First-principles data

Formula; System; Method; Remark; Bader atomic charge of the Rh atom taking part in the reaction, at the transition state [e]; Bader atomic charge of the C atom taking part in the reaction, at the transition state [e]; Bader atomic charge of the H atom taking part in the reaction, at the transition state [e]
bare Rh(111); "reaction Ru(EtCp)2 → C14H17Ru* + H* (by C-H scission; Ru(EtCp)2 = bis(ethylcyclopentadienyl)ruthenium) at a full inhibitor layer of aniline (bound by aniline → C6H6N* + ½ H2; 3.0 per nm²), 0.99 nm² cell"; r²SCAN+rVV10; r2SCAN+rVV10's magnetism here may be an artefact; 0.28; -0.21; -0.01